Calculated properties

Ba2HfO4 (space group I4/mmm) by PET-OMAD-S (machine-learned potential) => elastic constant C44 44.77 GPa, Poisson's ratio (Hill average) 0.276, longitudinal speed of sound in a polycrystal 5.087 km/s, transverse speed of sound in a polycrystal 2.829 km/s, elastic Debye temperature 369.1 K